Calculated properties

Task: estimate the r2SCAN with HSE06 band edges result for InGaP2(110) with a cobalt disilicide overlayer (remark: this method failed a lab check: a barrier's change between two contacts on one III–V crystal; this method failed a lab check: a barrier's change between two nitrides or other such compounds on Si or Ge).
Answer: Schottky barrier to the conduction band 0.99 eV and Schottky barrier to the valence band 0.74 eV

Task: estimate the r2SCAN meta-GGA result for a crystalline V3TaN4 gate electrode on alumina, with 7 interfacial O atoms per nm² (remark: a learned potential made the glass; this method failed its lab check).
Answer: gate electrode EWF 6.221 eV